| crystal | symmetry | case | theory | result |
|---|---|---|---|---|
| CuAsO₃ | R-3, No. 148 | - | HSE06 with spin–orbit coupling | σaa/τ at zero doping and T = 600 K 0.012 ×10¹⁸ per Ω m s; σaa/τ at zero doping and T = 900 K 0.27 ×10¹⁸ per Ω m s; σc/τ (undoped, 600 K) 0.0087 ×10¹⁸ per Ω m s; σc/τ (undoped, 900 K) 0.19 ×10¹⁸ per Ω m s |
| LuAlO3 | Imma | electrons | r2SCAN with spin–orbit coupling | S (900 K, doping 1e+18 cm⁻³) -598 uV/K; S (900 K, doping 1e+19 cm⁻³) -401 uV/K; S (900 K, doping 1e+20 cm⁻³) -211 uV/K; S (900 K, doping 1e+21 cm⁻³) -71 uV/K |